Relaxed structures from a DFT study of the etch step F2(g) → F (on 1 O) + F (on 2 Zn) (F2 breaking its F-F bond) on bare amorphous InGaZnO4

They can include metastable forms, forms that only their symmetry keeps from distorting, and reference structures, such as a clean host or a free molecule. Many lattices were held, and may come from another functional. Learned potentials proposed many of the starting structures, and made any amorphous part.

A slab (2 F, 12 Ga, 6 H, 12 In, 51 O and 12 Zn atoms), relaxed in r2SCAN+rVV10 with the first 49 atoms held:
95
Lattice="10.829 0 0 0.3179 10.7511 0 0 0 27.5" pbc="T T F"
H 6.159 1.301 6.038
H 9.985 6.903 6
O 6.706 1.677 6.732
H 1.831 8.44 6.737
O 10.09 6.826 6.95
O 8.868 9.608 7.05
H 6.772 5.285 7.134
O 2.513 8.651 7.381
H 3.297 10.146 7.561
Zn 3.717 7.121 7.902
Zn 6.086 3.032 8.03
O 6.423 4.947 7.963
O 2.601 5.678 8.016
In 7.698 0.346 8.124
Zn 0.766 6.134 8.088
Ga 9.493 8.29 8.071
O 3.888 10.652 8.162
O 5.386 7.717 8.442
O 4.489 2.702 9.114
O 0.259 7.92 9.051
O 1.716 3.176 9.243
Zn 1.709 9.127 9.236
Ga 4.83 9.322 9.173
O 7.258 2.042 9.269
In 2.622 1.39 9.402
H 9.552 5.044 9.396
O 10.501 5.272 9.447
O 6.345 10.305 9.376
O 8.415 7.617 9.45
In 3.377 4.463 9.578
In 6.727 6.307 9.645
O 9.246 10.389 9.787
O 0.994 0.127 9.881
O 3.435 8.629 10.243
In 5.629 1.426 10.6
O 8.09 4.944 10.619
O 4.987 5.459 10.582
Ga 10.218 0.599 10.681
O 9.913 2.411 10.734
Zn 8.079 2.971 10.749
In 10.23 7.105 10.838
In 7.68 9.351 10.783
In 0.573 3.853 10.89
O 3.678 0.929 11.12
O 2.184 5.177 11.183
Zn 4.381 7.154 11.381
O 6.287 7.765 11.385
O 6.467 2.804 11.964
Zn 2.419 8.977 11.968
O 0.59 8.487 11.874
O 6.565 0.058 12.028
O 10.43 5.539 12.208
Zn 5.682 4.55 12.298
O 8.791 8.284 12.271
O 1.509 2.459 12.416
Ga 8.697 4.983 12.433
O 9.941 0.33 12.505
Ga 2.939 1.262 12.822
O 3.223 7.313 12.926
Ga 10.234 9.294 13.038
Ga 7.076 7.507 13.117
In 2.363 5.383 13.241
O 7.154 5.663 13.187
O 9.029 3.402 13.324
O 2.882 10.242 13.3
O 4.269 4.575 13.62
In 6.481 1.232 13.669
In 10.672 2.005 13.655
O 4.4 1.68 13.896
O 5.711 8.41 14.238
Zn 3.768 8.464 14.431
O 8.219 7.827 14.692
O 1.233 4.679 14.827
O 10.721 9.617 14.757
O 6.569 2.928 14.948
Ga 4.71 3.28 14.87
O 1.44 1.503 14.996
Zn 1.874 10.397 15.014
Ga 8.33 3.353 15.08
O 7.557 10.724 15.3
O 9.427 1.913 15.412
Ga 6.964 9.05 15.404
Zn 9.179 0.076 15.845
O 2.474 8.776 15.81
O 8.924 4.92 15.879
Ga 8.71 6.743 16.06
Ga 10.86 5.071 16.228
In 1.984 3.039 16.271
Zn 0.641 8.445 16.259
O 3.938 3.315 16.47
O 10.466 6.86 16.567
O 7.277 7.78 16.898
F 10.24 9.731 17.263
O 0.567 3.869 17.426
F 7.092 8.008 18.305

A slab (2 F, 12 Ga, 6 H, 12 In, 51 O and 12 Zn atoms), relaxed in r2SCAN+rVV10 with the first 49 atoms held:
95
Lattice="10.829 0 0 0.3179 10.7511 0 0 0 27.5" pbc="T T F"
H 6.159 1.301 6.038
H 9.985 6.903 6
O 6.706 1.677 6.732
H 1.831 8.44 6.737
O 10.09 6.826 6.95
O 8.868 9.608 7.05
H 6.772 5.285 7.134
O 2.513 8.651 7.381
H 3.297 10.146 7.561
Zn 3.717 7.121 7.902
Zn 6.086 3.032 8.03
O 6.423 4.947 7.963
O 2.601 5.678 8.016
In 7.698 0.346 8.124
Zn 0.766 6.134 8.088
Ga 9.493 8.29 8.071
O 3.888 10.652 8.162
O 5.386 7.717 8.442
O 4.489 2.702 9.114
O 0.259 7.92 9.051
O 1.716 3.176 9.243
Zn 1.709 9.127 9.236
Ga 4.83 9.322 9.173
O 7.258 2.042 9.269
In 2.622 1.39 9.402
H 9.552 5.044 9.396
O 10.501 5.272 9.447
O 6.345 10.305 9.376
O 8.415 7.617 9.45
In 3.377 4.463 9.578
In 6.727 6.307 9.645
O 9.246 10.389 9.787
O 0.994 0.127 9.881
O 3.435 8.629 10.243
In 5.629 1.426 10.6
O 8.09 4.944 10.619
O 4.987 5.459 10.582
Ga 10.218 0.599 10.681
O 9.913 2.411 10.734
Zn 8.079 2.971 10.749
In 10.23 7.105 10.838
In 7.68 9.351 10.783
In 0.573 3.853 10.89
O 3.678 0.929 11.12
O 2.184 5.177 11.183
Zn 4.381 7.154 11.381
O 6.287 7.765 11.385
O 6.467 2.804 11.964
Zn 2.419 8.977 11.968
O 0.605 8.461 11.922
O 6.567 0.073 12.007
O 10.441 5.524 12.199
O 8.827 8.277 12.196
Zn 5.709 4.567 12.301
O 1.48 2.459 12.381
Ga 8.704 4.99 12.437
O 9.927 0.289 12.491
Ga 2.917 1.297 12.845
O 3.242 7.324 12.894
Ga 7.154 7.534 13.132
Ga 10.222 9.25 13.088
In 2.368 5.412 13.234
O 7.168 5.679 13.179
O 9.003 3.382 13.298
O 2.889 10.248 13.324
In 10.617 1.973 13.594
O 4.278 4.601 13.618
In 6.459 1.184 13.694
O 4.4 1.709 13.873
O 5.836 8.435 14.229
Zn 3.97 8.349 14.404
O 8.426 7.894 14.584
O 1.547 1.453 14.791
O 1.231 4.652 14.778
O 10.765 9.714 14.764
Ga 4.727 3.301 14.859
O 6.58 2.923 14.958
Zn 1.927 10.339 15.045
Ga 8.337 3.406 15.075
O 7.53 10.688 15.237
O 9.484 1.973 15.422
O 2.467 8.593 15.492
Ga 7.102 8.947 15.544
Zn 9.107 0.154 15.822
O 8.95 4.993 15.796
Ga 10.847 5.147 16.137
Ga 8.659 6.845 16.14
In 1.912 2.98 16.185
O 3.862 3.276 16.418
Zn 0.435 8.651 16.439
O 10.492 6.908 16.553
O 7.196 7.664 16.857
F 1.283 10.413 16.919
F 9.501 9.502 17.112
O 0.507 3.856 17.314

A slab (2 F, 12 Ga, 6 H, 12 In, 51 O and 12 Zn atoms, net moment 2 μB), relaxed in r2SCAN+rVV10 with the first 49 atoms held:
95
Lattice="10.829 0 0 0.3179 10.7511 0 0 0 27.5" pbc="T T F"
H 6.159 1.301 6.038
H 9.985 6.903 6
O 6.706 1.677 6.732
H 1.831 8.44 6.737
O 10.09 6.826 6.95
O 8.868 9.608 7.05
H 6.772 5.285 7.134
O 2.513 8.651 7.381
H 3.297 10.146 7.561
Zn 3.717 7.121 7.902
Zn 6.086 3.032 8.03
O 6.423 4.947 7.963
O 2.601 5.678 8.016
In 7.698 0.346 8.124
Zn 0.766 6.134 8.088
Ga 9.493 8.29 8.071
O 3.888 10.652 8.162
O 5.386 7.717 8.442
O 4.489 2.702 9.114
O 0.259 7.92 9.051
O 1.716 3.176 9.243
Zn 1.709 9.127 9.236
Ga 4.83 9.322 9.173
O 7.258 2.042 9.269
In 2.622 1.39 9.402
H 9.552 5.044 9.396
O 10.501 5.272 9.447
O 6.345 10.305 9.376
O 8.415 7.617 9.45
In 3.377 4.463 9.578
In 6.727 6.307 9.645
O 9.246 10.389 9.787
O 0.994 0.127 9.881
O 3.435 8.629 10.243
In 5.629 1.426 10.6
O 8.09 4.944 10.619
O 4.987 5.459 10.582
Ga 10.218 0.599 10.681
O 9.913 2.411 10.734
Zn 8.079 2.971 10.749
In 10.23 7.105 10.838
In 7.68 9.351 10.783
In 0.573 3.853 10.89
O 3.678 0.929 11.12
O 2.184 5.177 11.183
Zn 4.381 7.154 11.381
O 6.287 7.765 11.385
O 6.467 2.804 11.964
Zn 2.419 8.977 11.968
O 6.569 0.072 12
O 0.605 8.437 11.961
O 10.439 5.525 12.201
O 8.825 8.286 12.216
Zn 5.709 4.567 12.296
O 1.495 2.442 12.391
Ga 8.705 4.982 12.43
O 9.961 0.283 12.51
Ga 2.916 1.252 12.841
O 3.25 7.333 12.91
Ga 7.175 7.535 13.121
Ga 10.226 9.252 13.111
In 2.376 5.419 13.236
O 7.177 5.679 13.188
O 9.014 3.376 13.294
O 2.909 10.21 13.35
In 10.653 1.98 13.615
O 4.274 4.597 13.608
In 6.424 1.199 13.668
O 4.373 1.702 13.897
O 5.899 8.493 14.182
Zn 4.04 8.55 14.234
O 8.426 7.864 14.618
O 1.218 4.711 14.805
O 10.713 9.678 14.831
O 1.484 1.447 14.9
Ga 4.709 3.307 14.861
O 6.56 2.927 14.952
Ga 8.315 3.394 15.047
Zn 1.824 10.298 15.105
O 7.497 10.72 15.225
O 9.487 2.005 15.445
O 2.589 8.493 15.459
Ga 7.122 8.975 15.531
Zn 9.046 0.212 15.796
O 8.923 4.965 15.805
Ga 10.816 5.174 16.143
Ga 8.558 6.777 16.14
In 1.914 3.011 16.168
O 3.853 3.346 16.426
Zn 10.973 8.669 16.592
O 10.371 6.893 16.655
O 7.11 7.653 16.832
F 9.27 9.597 17.144
F 1.302 10.086 17.093
O 0.492 3.879 17.324

A slab (2 F, 12 Ga, 6 H, 12 In, 51 O and 12 Zn atoms), relaxed in r2SCAN+rVV10 with the first 49 atoms held:
95
Lattice="10.829 0 0 0.3179 10.7511 0 0 0 27.5" pbc="T T F"
H 6.159 1.301 6.038
H 9.985 6.903 6
O 6.706 1.677 6.732
H 1.831 8.44 6.737
O 10.09 6.826 6.95
O 8.868 9.608 7.05
H 6.772 5.285 7.134
O 2.513 8.651 7.381
H 3.297 10.146 7.561
Zn 3.717 7.121 7.902
Zn 6.086 3.032 8.03
O 6.423 4.947 7.963
O 2.601 5.678 8.016
In 7.698 0.346 8.124
Zn 0.766 6.134 8.088
Ga 9.493 8.29 8.071
O 3.888 10.652 8.162
O 5.386 7.717 8.442
O 4.489 2.702 9.114
O 0.259 7.92 9.051
O 1.716 3.176 9.243
Zn 1.709 9.127 9.236
Ga 4.83 9.322 9.173
O 7.258 2.042 9.269
In 2.622 1.39 9.402
H 9.552 5.044 9.396
O 10.501 5.272 9.447
O 6.345 10.305 9.376
O 8.415 7.617 9.45
In 3.377 4.463 9.578
In 6.727 6.307 9.645
O 9.246 10.389 9.787
O 0.994 0.127 9.881
O 3.435 8.629 10.243
In 5.629 1.426 10.6
O 8.09 4.944 10.619
O 4.987 5.459 10.582
Ga 10.218 0.599 10.681
O 9.913 2.411 10.734
Zn 8.079 2.971 10.749
In 10.23 7.105 10.838
In 7.68 9.351 10.783
In 0.573 3.853 10.89
O 3.678 0.929 11.12
O 2.184 5.177 11.183
Zn 4.381 7.154 11.381
O 6.287 7.765 11.385
O 6.467 2.804 11.964
Zn 2.419 8.977 11.968
O 6.561 0.064 12.01
O 0.615 8.409 11.992
O 10.436 5.523 12.199
O 8.833 8.29 12.185
Zn 5.685 4.552 12.297
O 1.51 2.479 12.42
Ga 8.693 4.999 12.43
O 9.991 0.293 12.545
Ga 2.924 1.267 12.805
O 3.234 7.312 12.922
Ga 7.122 7.52 13.127
Ga 10.217 9.245 13.089
In 2.356 5.39 13.234
O 7.141 5.662 13.166
O 9.014 3.411 13.315
O 2.876 10.253 13.297
In 10.67 2.061 13.644
O 4.263 4.585 13.626
In 6.394 1.187 13.674
O 4.35 1.697 13.905
O 5.794 8.398 14.253
Zn 3.902 8.48 14.355
O 8.364 7.828 14.562
O 1.208 4.697 14.822
O 6.539 2.891 14.946
Ga 4.695 3.294 14.883
O 10.688 9.586 14.887
O 1.385 1.498 15.022
Zn 1.892 10.407 15.02
Ga 8.276 3.397 15.058
O 7.479 10.648 15.223
Zn 9.031 0.129 15.441
O 9.408 1.962 15.411
Ga 7.049 8.893 15.542
O 2.532 8.737 15.684
F 5.634 5.641 15.832
O 8.859 4.965 15.853
Zn 0.85 8.041 15.853
Ga 8.604 6.828 16.125
Ga 10.753 5.038 16.189
In 1.949 3.062 16.269
O 3.901 3.284 16.476
O 10.463 6.852 16.51
O 7.461 7.921 17.03
F 5.977 5.348 17.176
O 0.486 3.849 17.391

A slab (2 F, 12 Ga, 6 H, 12 In, 51 O and 12 Zn atoms), relaxed in r2SCAN+rVV10 with the first 49 atoms held:
95
Lattice="10.829 0 0 0.3179 10.7511 0 0 0 27.5" pbc="T T F"
H 6.159 1.301 6.038
H 9.985 6.903 6
O 6.706 1.677 6.732
H 1.831 8.44 6.737
O 10.09 6.826 6.95
O 8.868 9.608 7.05
H 6.772 5.285 7.134
O 2.513 8.651 7.381
H 3.297 10.146 7.561
Zn 3.717 7.121 7.902
Zn 6.086 3.032 8.03
O 6.423 4.947 7.963
O 2.601 5.678 8.016
In 7.698 0.346 8.124
Zn 0.766 6.134 8.088
Ga 9.493 8.29 8.071
O 3.888 10.652 8.162
O 5.386 7.717 8.442
O 4.489 2.702 9.114
O 0.259 7.92 9.051
O 1.716 3.176 9.243
Zn 1.709 9.127 9.236
Ga 4.83 9.322 9.173
O 7.258 2.042 9.269
In 2.622 1.39 9.402
H 9.552 5.044 9.396
O 10.501 5.272 9.447
O 6.345 10.305 9.376
O 8.415 7.617 9.45
In 3.377 4.463 9.578
In 6.727 6.307 9.645
O 9.246 10.389 9.787
O 0.994 0.127 9.881
O 3.435 8.629 10.243
In 5.629 1.426 10.6
O 8.09 4.944 10.619
O 4.987 5.459 10.582
Ga 10.218 0.599 10.681
O 9.913 2.411 10.734
Zn 8.079 2.971 10.749
In 10.23 7.105 10.838
In 7.68 9.351 10.783
In 0.573 3.853 10.89
O 3.678 0.929 11.12
O 2.184 5.177 11.183
Zn 4.381 7.154 11.381
O 6.287 7.765 11.385
O 6.467 2.804 11.964
Zn 2.419 8.977 11.968
O 6.56 0.062 12.013
O 0.614 8.411 11.991
O 10.437 5.524 12.2
O 8.832 8.288 12.186
Zn 5.688 4.555 12.298
O 1.505 2.475 12.421
Ga 8.694 5 12.43
O 9.988 0.291 12.544
Ga 2.921 1.267 12.805
O 3.231 7.317 12.919
Ga 7.118 7.524 13.128
Ga 10.215 9.244 13.089
In 2.359 5.394 13.233
O 7.146 5.665 13.173
O 9.016 3.408 13.309
O 2.867 10.255 13.301
In 10.666 2.052 13.645
O 4.257 4.578 13.612
In 6.381 1.18 13.679
O 4.34 1.691 13.916
O 5.778 8.402 14.241
Zn 3.886 8.497 14.351
O 8.354 7.849 14.569
O 1.212 4.719 14.828
O 6.531 2.896 14.936
Ga 4.688 3.301 14.875
O 10.682 9.592 14.887
O 1.382 1.509 15.031
Ga 8.271 3.387 15.047
Zn 1.885 10.417 15.029
O 7.45 10.645 15.245
Zn 9.005 0.117 15.437
O 9.393 1.948 15.404
Ga 7.012 8.886 15.548
O 2.521 8.744 15.689
O 8.869 4.969 15.814
Zn 0.837 8.05 15.859
Ga 8.581 6.827 16.12
Ga 10.756 5.055 16.19
In 1.95 3.081 16.269
O 3.902 3.334 16.471
O 10.441 6.865 16.515
O 7.385 7.866 17.016
O 0.479 3.858 17.389
F 7.165 4.637 17.493
F 6.039 4.503 18.35
